First-principles data

individual Sn atom on an uncovered TiN(100) substrate; r²SCAN+rVV10; nearest-neighbor N distance at the lowest-energy site 2.18 Å; adsorption height at the most stable site, measured from the clean surface's topmost atom 2.05 Å; net Bader charge at the lowest-energy adsorption site -0.19 e; unsigned Hirshfeld spin moment of the adatom in its ground-state adsorption site 0.00 μ_B